Task: estimate the r2SCAN ΔSCF on r2SCAN+rVV10 geometries result for a surface Ir atom (bonded to 9 Ir, and to Cl of the adsorbate; 0.1 Å above the adsorbate-free surface's top heavy atom; one of 2 alike) beside intact adsorbed AlCl3 on clean Ir(111) (adsorbed at a surface density of 0.98 × 10¹⁴ per cm²) (remark: its lab check passed, but had no case like this).
Answer: Ir 4f7/2 BE (vs. EF, one-point calibration to experiment) 60.58 eV, Ir 4f7/2 core-level shift with respect to the substrate line -0.23 eV, Ir 4f7/2 initial-state shift vs. the substrate line -0.26 eV and screening component of the substrate-referenced iridium 4f7/2 binding-energy shift 0.03 eV